DFT results

## rutile-type ruthenium dioxide (100)/orthorhombic cadmium diphosphide (100) interface
r2SCAN+rVV10 results
d_min (film–substrate): 1.60 Å
interfacial dipole: 1.58 eV

## interface of silver tantalate with PbSn0.75Ti0.25O3, (001) orientation, at the in-plane lattice constant of PrScO3
a dielectric-dependent hybrid + spin-orbit coupling results
VBO (AgTaO3 relative to PbSn0.75Ti0.25O3): 0.044 eV
calculated bandgap of AgTaO3: 3.173 eV
calculated bandgap of PbSn0.75Ti0.25O3: 3.453 eV